First-principles data

orthorhombic TiPdSi₂ (Pmc2₁, No. 26), (010) surface plane, 14.3 Å thick film / WC / average DOS within approximately ±0.2 eV of the Fermi level: 0.580 states/eV per atom
monoclinic GeSn₃Si₂N₈ (Pm, No. 6) / WC / electron band mass: 0.24 m₀
trigonal Bi₅SbSe₆ (P3m1, No. 156) / PBE+D3(BJ) / calculated gap between the highest occupied and lowest unoccupied levels: 0.000 eV
tetragonal Fe₂CoNi (P4/mmm, No. 123) / DFT (PBEsol) / a: 2.861 Å / c: 5.366 Å / ρ: 8.667 g/cm^3 / mean nearest-neighbor separation: 2.426 Å / shortest interatomic distance d_min: 2.424 Å
LiMgN, (101) film, about 12 Å thick, with Ag for the outermost Li / HSE06 hybrid DFT / valence band maximum below the vacuum level: 3.66 eV
rhombohedral CSi₃ (R3m, No. 160), (112̄0) surface plane, 6.6 Å thick film / DFT (PBE) / work function Φ: 4.77 eV
rhombohedral Sn₄GeSeTe₄ (R3m, No. 160), (112̄0) surface plane, 8.7 Å thick film / HSE06 hybrid DFT / calculated minimum vertical band gap: 1.238 eV
CaF2-type CoSi₂, (111) surface plane, 9.2 Å thick film / DFT (PBEsol) / mean nearest-neighbor separation: 2.292 Å / film thickness measured between the outermost atomic centers: 7.542 Å / shortest interatomic distance d_min: 2.273 Å
IrPtGeSi (P21/m), (010) surface, 3.6 Å film / DFT (PBEsol) / work function Φ: 4.65 eV
tetragonal MgSn₃O₄ (I4mm, No. 107), isolated sheet, 2 ML / rev-vdW-DF2 / cleavage energy E_cl: 0.37 J/m^2
triclinic Si₆GeC₃Sn₂ (P1, No. 1) / PET-OMat-S (machine-learned potential) / K_0: 79 GPa
monoclinic Ag₂SbPS₆ (Cm, No. 8) / PBE+D3(BJ) / electron band mass: 1.04 m₀